Calculated properties

DFT-r2SCAN gives Ba₂TiGeO₆ [Fm3̄m] an energy of formation of -2.88 eV/atom. DFT-HSE06 predicts that Li₅PS [P6₃/mmc] has a calculated band gap of 2.46 eV. DD-r²SCANH with spin-orbit coupling gives SrH₂ [Fm3̄m] an excess of the least direct gap over the band gap by DD-r2SCANH of 2.36 eV. r²SCAN+rVV10 gives TcOF2 [I4/mcm] an energy of formation of -2.02 eV/atom. DFT-PBE predicts that GdPdZn [P6̄2m] has a net moment of 0.00 μB/atom. DFT-r2SCAN predicts that Cu₃Co₃O₈ [P4̄m2] has an energy of formation of -1.02 eV/atom. spin-polarised G0W0@HSE06 gives rock salt CoO a margin from the conduction edge up to the lowest empty d level by G0W0 from HSE06 of 0.69 eV. DFT-PBE predicts that Rh9Ga5 [C2/m] has a volume of 14.1 Å³/atom.